Simulation summary

a mean-field microkinetic model on optB88-vdW//rev-vdW-DF2 (worse than guessing on published processes) predicts that thermal ALD of Mo on Mo(110) from MoO2(acac)2, then CH3CH2OH (doses: 10 Pa for 2 s then 100 Pa for 10 s, with 5 s purges, acac: acetylacetonate) (remark: this model missed its lab check; the model has no sink for the precursor's carbon, so any that stays limits growth; no growth of Mo, with solid C favoured; that may be false, as this functional puts deposition too far uphill) has a net Mo growth per cycle (100 °C) of 0.00 atoms/nm², a net Mo growth per cycle (200 °C) of 0.00 atoms/nm², a net Mo growth per cycle (300 °C) of 0.00 atoms/nm² and a net Mo growth per cycle (400 °C) of 0.00 atoms/nm².

a mean-field microkinetic model on optB88-vdW//rev-vdW-DF2 (worse than guessing on published processes) gives thermal AB-cycle ALD of MoSi$_{2}$ (A = MoBr$_{4}$, B = SiH$_{3}$N(CH$_{3}$)$_{2}$) on Si-terminated tetragonal MoSi$_{2}$(112) (doses: 10 Pa for 2 s then 100 Pa for 10 s, with 5 s purges) (remark: this model missed its lab check; growth from the precursor alone may be false; some by-products' volatility is assumed; saturation is unsure, as dense layers rebuild the surface; self-limited growth, with solid C favoured; the amount may depend on the film's assumed reach) a net Mo growth per cycle (400 °C) of 18 atoms/nm² and a net Si growth per cycle (400 °C) of 36 atoms/nm².

a mean-field microkinetic model on r²SCAN+rVV10//rev-vdW-DF2 (worse than guessing on published processes) predicts that three-step thermal Mo$_{3}$Si ALD on Si-terminated Mo$_{3}$Si(110) (pulse sequence Mo(N(CH$_{3}$)$_{2}$)4 → SiCl$_{4}$ → H$_{2}$) (doses: 10 Pa for 2 s then 100 Pa for 10 s then 100 Pa for 10 s, with 5 s purges) (remark: this model missed its lab check; growth from the precursor alone may be false; the model has no sink for the precursor's carbon, so any that stays limits growth; saturation is unsure, as dense layers rebuild the surface; self-limited growth, off the film's composition; the precursor alone deposits more if its residues can form a compound; growth that counts as self-limited may still rise with the dose) has a net Mo growth per cycle (300 °C) of 18 atoms/nm² and a net Si growth per cycle (300 °C) of 1.9 atoms/nm².